Computed values

r²SCAN run on cubic cobalt disilicide (CoSi2) [Fm-3m], fluorite-type structure, in uniaxial strain normal to (111), lateral lattice held (remark: past the first instability in r2SCAN) finished: true stress in tension at 27% strain = 37.1 GPa, true stress in tension at 30% strain = 38.6 GPa, true stress in tension at 33% strain = 39.1 GPa, true stress in tension at 33.8% strain = 39.4 GPa
LAK on r2SCAN geometries run on Te-doped 3C-SiC (F-43m, 7.6×10²⁰ cm⁻³, 1.56% of C sites substituted), neutral dopants on a regular lattice, r2SCAN cell of the dopant-free crystal, SOC off (remark: not checked against measurements) finished: Bloch spectral weight of the unfolded band at the Fermi level EF = 64 %, Te-derived fraction of the band at the Fermi level EF = 4.3 %, host band weight on the substitution site before doping (at the Fermi surface) = 0.4 %
PBEsol + dilute-defect thermodynamics with r2SCAN vibrations run on OsSi [Pm-3m], interstitial Os, Os-Os dumbbell on Os's site, oriented about ⟨01-1⟩ (remark: not checked against measurements; uses lower magnetic states in which it wasn't relaxed) finished: base-10 logarithm of the equilibrium number of defects per lattice site at 400 °C in the stoichiometric compound = -58.6, log10 of the equilibrium defect site fraction (per lattice site) at 400 °C, 0.2 at.% Os excess = -52.2, log10 of the equilibrium defect site fraction (per lattice site) at 400 °C, 0.2 at.% Si excess = -64.9
r2SCAN + a Boltzmann size-effect model run on CrB-type scandium monosilicide, (001) single crystal, transport along [100], fully diffuse surface scattering (p = 0) (remark: not checked against measurements; its bulk resistivity comes from a calculation that missed its lab check) finished: square-wire resistivity at 295 K and 5 nm linewidth = 153 μΩ cm, square-wire resistivity at 295 K and 10 nm linewidth = 99.3 μΩ cm, square-wire resistivity at 295 K and 20 nm linewidth = 72.4 μΩ cm
transition-state theory with Eckart tunneling on ωB97M-V//ωB97X-D3(BJ) run on the gas-phase ligand exchange RhCl(CO)2 + BH3 → RhH(CO)2 + BH2Cl (remark: not checked against measurements; in ωB97M-V at 300 °C it's limited by collisions, so only an upper bound; overstated, as the saddle lies below the reactants; the pair may be trapped as a complex) finished: log₁₀ reaction probability per collision (100 °C, high-pressure limit) = 0.0, log₁₀ reaction probability per collision (200 °C, high-pressure limit) = 0.0, log₁₀ reaction probability per collision (300 °C, high-pressure limit) = 0.0, log₁₀ reaction probability per collision (400 °C, high-pressure limit) = 0.0
r2SCAN+rVV10 run on α-AlF3(11-20), top Al atom (originally bonded to 5 F) carrying 3 H (the surface has 3 F fewer), 1.39 nm² cell (remark: a state may be metastable) finished: Bader charge q of the aluminum atom = 2.45 e, Q_Bader(ligands, total) = -2.28 e, outward relaxation of the Al atom = -0.05 angstrom, smallest bond length linking the aluminum atom to the surface = 1.81 angstrom, number of bonds still linking the Al atom to the surface = 2
HSE06 ΔSCF on r2SCAN+rVV10 geometries run on β-Si3N4(0001) with 6.0 NH2 and 6.0 NH per nm², N atom (in Cl4H2NSi2; bonded to 2 H and Si; donating an H bond to N) of the adsorbed product of the step N-Si(SiCl3)Cl2* + NH3 → N-Si(SiCl3)Cl(NH2)* + HCl (earlier: Si2Cl6 binds at N-H and loses Cl as HCl; SiCl3 = trichlorosilyl), coverage 0.67 per nm² (remark: its lab check passed, but had no case like this; the product may have lower forms) finished: N 1s core-electron binding energy (CEBE) from the adsorbate-free substrate's vacuum level on a scale anchored to one measured line = 402.49 eV, N 1s core-level shift with respect to the substrate line = 2.05 eV
PBEsol at r2SCAN's lattice run on β-Ga2O3 [C2/m], Mg on Ga's site next to interstitial H, charge 0, at a 6-fold site of Ga, C1 symmetry, local vibrational mode: the highest of 2, mainly a stretch of O-H (remark: rough, as the stretch pulls hard on its neighbours) finished: mode frequency (harmonic) = 3053 cm^-1
r²SCAN run on amorphous indium zinc oxide with an atomic In:Zn ratio of 1:3, In atom (bonded to 5 O and 1 H; to 6 O without the defect; 1.93 Å from the defect) at an O vacancy holding one H (charge +1; as H on metal; the missing O was bonded to 2 In and 2 Zn; nearest metals In at 2.1 Å, Zn at 2.2 Å, In at 2.5 Å, Zn at 2.7 Å and Zn at 2.7 Å) (remark: such values missed their lab check, which had only other elements; a learned potential made the glass) finished: C_Q(¹¹⁵In) = 138 MHz, quadrupolar asymmetry parameter ηQ = 0.26
HSE06 ΔSCF on r2SCAN geometries run on amorphous In-Ga-Zn-O (In:Ga:Zn = 2:1:2), O atom (neighbours Ga at 1.84 Å (which has 5 O), Zn at 1.91 Å (4 O), In at 2.13 Å (5 O); 2.62 Å from the defect) at interstitial H (charge -1; as H on metal; nearest metals Zn at 1.8 Å, In at 1.9 Å, Zn at 2.4 Å, In at 3.3 Å and Zn at 3.4 Å) (remark: not checked against measurements; a learned potential made the glass; usually not the lowest form at this charge; without the cell's charged background, about 0.2 eV higher per unit of positive charge) finished: O 1s core-level binding energy shift relative to the O average in the defect-free film = -0.75 eV
LAK on r2SCAN geometries run on amorphous In-Ga-Zn oxide (In:Ga:Zn = 1:3:2), Zn atom (bonded to 4 O at 1.90 to 2.06 Å), defect-free, quenched sample 5 (remark: such values missed their lab check; a learned potential made the glass) finished: ⁶⁷Zn C_Q = -24.5 MHz
HSE06-D3(BJ)//r2SCAN+rVV10 run on otherwise hydrogen-covered silicon (001)-(2×1) surface, reaction SiCl4(g) → SiCl3* + Cl* (dissociative adsorption) at the two atoms of one dimer (bare Ge and bare Ge), surface cell area 2.36 nm² (remark: r2SCAN+rVV10 missed its lab check on barriers) finished: forward reaction barrier from the adsorbed state = 0.52 eV, saddle-point energy relative to the separated reactants = -0.07 eV, activation energy of the reverse reaction = 2.01 eV, overall reaction barrier, maximum energy rise from any state to a subsequent state = 0.52 eV
r2SCAN+rVV10 run on hydroxylated hexagonal La2O3(0001) with a surface OH concentration of 10.0 × 10¹⁴ cm⁻², surface O atom (bonded to 2 H and 2 La; donating an H bond to O, donating an H bond to S; 0.1 Å above the adsorbate-free surface's top heavy atom) beside reacted EtSH (split into C2H5S (on La) and H (on O)), at a coverage of 0.83/nm² (remark: one of several forms of this termination; the surface is metastable, as it has a lower form; other products may be lower) finished: smallest bond length d(O–H) = 1.00 angstrom, O-H bond length (max) = 1.01 angstrom, smallest bond length d(O–La) = 2.58 angstrom, O-La bond length (max) = 2.82 angstrom, donated H-bond length (H···O) = 1.60 angstrom, donated H-bond length (H···S) = 2.09 angstrom
B2GP-PLYP-D3(BJ)//ωB97X-D3(BJ) run on gas-phase dissociative ionization e⁻ + RhMe(CO)2 → RhMe(CO)⁺ + CO + 2 e⁻ (remark: not checked against measurements) finished: thermochemical threshold at 0 K = 9.58 eV
PBEsol ΔSCF on r2SCAN+rVV10 geometries run on clean monoclinic ZrO2(-111) slab, surface Zr atom (bonded to 6 O, and to F of the adsorbate; 1.4 Å below the adsorbate-free surface's top heavy atom) beside intact adsorbed hexafluoroacetylacetone (enol), at a coverage of 0.75/nm² (remark: its lab check passed, but had no case like this; its calibration, in a metal, may not carry over; at best metastable, as a reacted form is lower; less sure for a transition metal in a compound) finished: Zr 3d5/2 core-electron binding energy (CEBE) from the adsorbate-free substrate's vacuum level on a scale anchored to one measured line = 186.58 eV
RPBE on rescaled r2SCAN geometries run on cubic aluminium (Al) [Fm-3m], substitutional Cu-Ti pair (both on Al sites), 108 atoms in the defect-free supercell (remark: not checked against measurements; takes r2SCAN's k-mesh correction, which is too large for this functional; may not be converged with the k-mesh; only an order of magnitude, with no vibrational entropy) finished: log₁₀ K_pair at 100 °C (dilute-limit equilibrium ratio of pair concentration to the product of isolated-solute concentrations, all per host atom) = 2.4, log₁₀ K_pair at 400 °C (dilute-limit equilibrium ratio of pair concentration to the product of isolated-solute concentrations, all per host atom) = 2.0
r2SCAN-D4//ωB97X-D3(BJ) run on gas-phase dissociative electron attachment e⁻ + Mn(iPr-amd) → Mn + iPr-amd⁻, iPr-amd: N,N'-diisopropylacetamidinato (remark: not checked against measurements) finished: thermochemical threshold at 0 K = 1.36 eV
r2SCAN+rVV10 run on a free-standing (011) film of 3 cation layers cut from polar orthorhombic (Pca21) Hf0.5Zr0.5O2, polar axis c, Hf and Zr in alternate planes, bare, faces named by its polarization as cut (remark: not checked against measurements; the film left that phase as it relaxed, and what it became depends on the search) finished: eff. coordination no., cation layer 1 from the positive-polarization side = 4.7, eff. coordination no., cation layer 2 from the positive-polarization side = 5.3, eff. coordination no., cation layer 3 from the positive-polarization side = 4.9
ωB97M-V/SMD//B3LYP-D4 run on first transition state in the aqueous cleavage of the Si-O bond of Si(OH)2-O in the ring Si(OH)2O(Si(OH)2O)3 (a cluster model of SiO2) by OH⁻, 3 further explicit waters, etchant at 1 mol/L, associative path; at this point: Si-O forms and H transfer finished: Wiberg bond index (WBI) for the Si-O bond to the departing group = 0.64, intrinsic atomic orbital (IAO) charge on the Si center = 1.88 e, IAO charge q(O) of the leaving atom = -1.02 e, Wiberg index for the partially formed Si-O bond = 0.46
PBEsol run on Cu self-diffusion along the coincidence interface of Cu(001) with TiN(001), 13:9 coincidence cell, rotation angle 33.7°, TiN strained by 1.5% and 1.5% (remark: the same calculation in r2SCAN missed its lab check; an idealized interface) finished: energy barrier for copper-vacancy migration parallel to [110] = 0.48 eV, energy barrier for copper-vacancy migration parallel to [-110] = 0.48 eV, Em(Cu_i) along [110], self-interstitial = 0.67 eV, Em(Cu_i) along [-110], self-interstitial = 0.67 eV
r2SCAN+rVV10 run on Ba-doped polar orthorhombic Hf0.5Zr0.5O2 (Pca2₁) with Ba on 6.25% of cation sites and charge-compensating vacancies on 3.12% of O sites, (001) film, equibiaxial strain +2%, one SQS realization, cell contents Hf15Zr15Ba2O62 finished: CN_eff(O) = 3.2, mean bond length of oxygen atoms = 2.141 angstrom
transition-state theory on HSE06-D3(BJ)//r2SCAN+rVV10 run on Si(110) surface with each topmost Si atom capped by one hydrogen atom, methylsilane adsorbed, 1.25 nm² surface unit cell (remark: not checked against measurements) finished: log10(k_des/s⁻¹) for molecular desorption at 150 °C = 12.4, log10(k_des/s⁻¹) for molecular desorption at 250 °C = 12.8, log10(k_des/s⁻¹) for molecular desorption at 350 °C = 13.1
HSE06 ΔSCF on r2SCAN geometries run on α-aluminium oxide [R-3c], F_O-N_O pair, charge 0, atom: Al with 4 O at 1.80 to 2.00 Å, 1 N at 1.88 Å and 1 F at 2.26 Å, 1.9 Å from the defect (remark: such values missed their lab check, which had only other elements) finished: Al 2p core-level shift relative to the perfect crystal = -0.43 eV
ωB97M-V//ωB97X-D3(BJ) run on F⁻ + GeF⁺ ion-pair channel of gas-phase GeF2 under electron impact (remark: not checked against measurements) finished: thermochemical threshold at 0 K = 9.73 eV
transition-state theory on r2SCAN+rVV10 run on bare TiN(100) surface, reaction [C4H9S]* + RuCp2 → C5H5* + [C4H9S]Ru(C5H5) (RuCp2 = bis(cyclopentadienyl)ruthenium) at a full inhibitor layer of butanethiol (bound by BuSH → C4H9S* + ½ H2; 5.6 per nm²), 1.78 nm² surface unit cell, gas-phase pressure of 10 Pa (remark: not checked against measurements; from a constrained structure, not a true saddle; the reference layer relaxed to a lower form; with estimated vibrations) finished: log10 of the prefactor of the reaction from the adsorbed state in s⁻¹ at 250 °C = 12.8, log10 of the forward rate constant from the adsorbed state (s⁻¹) at 250 °C = -54.5
transition-state theory on r2SCAN+rVV10 run on amorphous HfO2 with 6.7 OH per nm², reaction [C2H5O]* + MoO2Cl2 → Cl* + [C2H5O]MoO2Cl at a full inhibitor layer of ethanol (bound by EtOH + OH* → C2H5O* + H2O; 5.9 per nm²), 1.19 nm² cell, gas at 10 Pa (remark: not checked against measurements; from a constrained structure, not a true saddle; one patch of a glass that a learned potential made; the constraint may raise the top; with estimated vibrations) finished: Arrhenius activation energy for reaction from the adsorbed state (400 °C) = 0.18 eV, log10 of the prefactor of the reaction from the adsorbed state in s⁻¹ at 400 °C = 11.7, log10 of the forward rate constant from the adsorbed state (s⁻¹) at 400 °C = 10.4, log10 of the reaction probability at 400 °C = -3.1
r2SCAN+rVV10 run on clean Si0.75Ge0.25(001)-(2×1), coherently strained to the Si lattice constant (−1.0%), reaction SiH3CH3(g) → SiH2CH3* + H* (dissociative adsorption) at the two atoms of one dimer (bare Si and bare Si), surface cell area 2.36 nm² (remark: this method missed its lab check on barriers; one random arrangement of the alloy) finished: forward reaction barrier from the adsorbed state = 0.41 eV, saddle-point energy relative to the separated reactants = -0.26 eV, activation energy of the reverse reaction = 2.02 eV, overall reaction barrier, maximum energy rise from any state to a subsequent state = 0.41 eV
RPBE//rev-vdW-DF2 run on H transfer from adsorbed cyclo[CCCHCHCHCH] to the Si-terminated tetragonal WSi2(112) surface to form adsorbed cyclo[CCCCHCHCH] (remark: not checked against measurements) finished: reaction energy relative to isolated adsorbed species, without coadsorbate interactions = -0.12 eV
transition-state theory on optB88-vdW//r2SCAN+rVV10 (no better than guessing on published processes) run on bare W(110) vs. a-TiO2 (4.1 OH/nm²), initial uptake of tetrakis(dimethylamido)hafnium after the inhibitor trimethoxy(propyl)silane (100 Pa; a full layer wherever it stays), precursor partial pressure 10 Pa (remark: r2SCAN+rVV10 missed its lab check on sticking probabilities; first steps on ideal surfaces, not a film's selectivity; one patch of a glass that a learned potential made; this approach missed its lab check on selectivity; uptake on TiO2 is rough) finished: log10 of the ratio of the uptake rate on W(110) to that on TiO2 at 150 °C = -10.9
LDA + Kubo-Greenwood on PBEsol geometries run on hexagonal tungsten monocarbide (WC) [P-6m2], S randomly substituted for C, 6% of C sites, equivalent to 2.9 per 100 total lattice sites, no thermal vibrations, isotropic average (remark: not checked against measurements; over 15% unsure, as the sampled cells differ; the extrapolation to zero broadening is over 20% unsure; the cells have too few levels near the Fermi level for a sure extrapolation) finished: residual (zero-temperature) resistivity = 33.9 μΩ cm, specific residual resistivity of the defects ρ0/c = 12 μΩ cm per % of sites
PBE0-D3(BJ)//ωB97X-D3(BJ) run on H⁻ + MoHF3⁺ ion-pair channel of gas-phase MoH2F3 under electron impact (remark: not checked against measurements) finished: thermochemical threshold at 0 K = 10.62 eV
r2SCAN+rVV10 run on lone Se adatom on free-standing Cairo-pentagonal monolayer PdSe2 (remark: the carrier is lower when delocalised; such values missed their lab check) finished: transition level ε(+1/0) measured from the VBM = -0.64 eV, transition level ε(+1/0) measured down from the CBM = 2.25 eV, charge-state transition energy E(+1/0) on the absolute vacuum scale = -6.25 eV